Computed values

According to HSE06, NaNbO2 (P-6m2) has a calculated smallest direct gap of 2.44 eV, a ρ of 5.65 g/cc and an energy relative to competing phases of 12 meV atom⁻¹.

According to HSE06, BaCd2Sb2 (P-3m1) has a calculated smallest direct gap of 0.49 eV.

At the HSE06 level, kyawthuite (BiSbO4) (C2/c) shows a calculated smallest direct gap of 4.42 eV.

At the r2SCAN level, RaBe2O3 (P-62m) shows a calculated smallest direct gap of 4.12 eV.